## Ag2GeHgSe4 (space group I-42m), (100)-oriented surface, 5.9 Å slab
HISS+SOC results
theoretical energy gap: 2.2 eV